[DFT (r2SCAN)] tetragonal MnRh2Ga2Al2 (P4mm) (remark: the magnetic order is undecided): net moment = 0.00 μB/atom
[DFT (r2SCAN)] orthorhombic TiW2Cr2Co5Ge5 (Imm2): net moment = 0.00 μB/atom